Calculated properties

Within r2SCAN+rVV10, amorphous Ta59Y35Ti6 oxide (remark: a learned potential made the glass) is found to have a mean Z*_O of -2.42 e, a mean Z*_Ta of 5.78 e, a mean Z*_Ti of 4.57 e and a mean Z*_Y of 4.10 e.
Within r2SCAN+rVV10, Zn$_{30.3}$Sn$_{10.5}$Al$_{3.1}$O$_{56}$ glass (remark: a learned potential made the glass; this method failed its lab check; its conductivities tend to be low) is found to have an Allen-Feldman thermal conductivity at 300 K of 0.800 W m⁻¹ K⁻¹ and a 300 K thermal diffusivity of 0.297 mm²/s.
Within r2SCAN+rVV10, Hf$_{19.5}$Al$_{11.5}$Zr$_{8.8}$O$_{33.1}$N$_{27.1}$ glass (remark: a learned potential made the glass) is found to have a phonon heat capacity C$_{v}$(100 K) in the harmonic approximation of 0.129 kJ/(kg K), a phonon heat capacity C$_{v}$(150 K) in the harmonic approximation of 0.197 kJ/(kg K), a phonon heat capacity C$_{v}$(200 K) in the harmonic approximation of 0.253 kJ/(kg K), a phonon heat capacity C$_{v}$(250 K) in the harmonic approximation of 0.296 kJ/(kg K), a phonon heat capacity C$_{v}$(300 K) in the harmonic approximation of 0.329 kJ/(kg K) and a phonon heat capacity C$_{v}$(400 K) in the harmonic approximation of 0.372 kJ/(kg K).
amorphous In6Se67S27 was studied in r2SCAN+rVV10 (remark: a learned potential made the glass), where its volumetric mass density equals 3.829 g/cc, its elastic modulus (E) equals 12.492 GPa, its average coordination number equals 2.213, its mean nearest-neighbour bond distance equals 2.357 Å and its energy of formation from the elements equals 0.018 eV per atom.
Within r2SCAN+rVV10, amorphous Ge49Sb15S36 (remark: a learned potential made the glass; this method failed its lab check; its conductivities tend to be low) is found to have an Allen-Feldman thermal conductivity at 300 K of 0.223 W m⁻¹ K⁻¹ and a 300 K thermal diffusivity of 0.144 mm²/s.
Ti$_{23.5}$Ta$_{6.8}$Lu$_{2.3}$O$_{67.4}$ glass was studied in r2SCAN+rVV10 (remark: a learned potential made the glass), where its density d equals 5.30 g/cc.
Within r2SCAN+rVV10, ZTO glass (Zn:Sn = 71:29) (remark: a learned potential made the glass) is found to have a volumetric mass density of 6.099 g/cc, an elastic modulus (E) of 108.932 GPa, an average cation coordination of 4.750, a mean nearest-neighbour bond distance of 2.021 Å and an energy of formation from the elements of -1.643 eV per atom.
Within r2SCAN+rVV10, Al$_{35.3}$Sc$_{6.2}$O$_{50.9}$N$_{7.6}$ glass (remark: a learned potential made the glass; this method failed its lab check; its conductivities tend to be low) is found to have a thermal conductivity (Allen-Feldman, 100 K) of 0.553 W m⁻¹ K⁻¹, a thermal conductivity (Allen-Feldman, 150 K) of 0.872 W m⁻¹ K⁻¹, a thermal conductivity (Allen-Feldman, 200 K) of 1.12 W m⁻¹ K⁻¹, a thermal conductivity (Allen-Feldman, 250 K) of 1.29 W m⁻¹ K⁻¹, a thermal conductivity (Allen-Feldman, 400 K) of 1.59 W m⁻¹ K⁻¹ and a thermal conductivity (Allen-Feldman, 500 K) of 1.69 W m⁻¹ K⁻¹.
Within r2SCAN+D3, gallium-antimony-tellurium glass (6 at.% Ga, 21 at.% Sb and 73 at.% Te) (remark: a learned potential made the glass) is found to have a form. energy of -0.024 eV per atom.
amorphous Al45Y37Si18 oxynitride with 31% N was studied in r2SCAN with HSE06's shift (remark: a learned potential made the glass), where its calculated Tauc bandgap E$_{g}$ equals 4.386 eV and its n(633 nm) equals 1.932.
cobalt-iron-boron-carbon glass (37 at.% Co, 30 at.% Fe, 28 at.% B and 5 at.% C) was studied in r²SCAN (remark: a learned potential made the glass; this method failed its lab check), where its lattice component of the thermal conductivity at 300 K equals 0.80 W m⁻¹ K⁻¹.
Hf$_{18.4}$Ta$_{8.9}$Al$_{5.6}$O$_{67.2}$ glass was studied in r2SCAN+rVV10 (remark: a learned potential made the glass), where its phonon heat capacity C$_{v}$(100 K) in the harmonic approximation equals 0.122 kJ/(kg K), its phonon heat capacity C$_{v}$(150 K) in the harmonic approximation equals 0.183 kJ/(kg K), its phonon heat capacity C$_{v}$(200 K) in the harmonic approximation equals 0.232 kJ/(kg K), its phonon heat capacity C$_{v}$(250 K) in the harmonic approximation equals 0.270 kJ/(kg K), its phonon heat capacity C$_{v}$(300 K) in the harmonic approximation equals 0.299 kJ/(kg K) and its phonon heat capacity C$_{v}$(400 K) in the harmonic approximation equals 0.336 kJ/(kg K).